{"compound": "ordered Hf0.5Zr0.5O2", "space_group": "Pc", "system": "Sc_{Hf}–F_{O} pair, polar orthorhombic phase, Hf and Zr in alternate (001) planes, charge -1, spin 1/2, on the O site with 2 Hf and 1 Zr at a mean 2.11 Å, about C1 symmetry, nucleus: Zr with 7 O at 2.06 to 2.26 Å, 3.52 Å from the atom with the most spin", "method": "PBEsol on HSE06 geometries", "remark": "not checked against measurements", "quadrupole interaction constant eQV_zz/h for zirconium-91 [MHz]": -22.0}
{"compound": "monoclinic zirconium oxide", "space_group": "P21/c", "system": "N_{O}–Cl_{O} pair, charge +1, spin 1/2, on the O site with 3 Zr at a mean 2.09 Å and the O site with 3 Zr at a mean 2.09 Å, about C1 symmetry, nucleus: Zr with 5 O at 2.05 to 2.19 Å, 1 N at 2.23 Å and 1 Cl at 2.45 Å, 2.23 Å from the atom with the most spin", "method": "PBEsol on HSE06 geometries", "remark": "this charge is never the stable one", "quadrupole interaction constant eQV_zz/h for zirconium-91 [MHz]": -30.2, "net spin within the atom's Voronoi cell [electrons]": -0.009}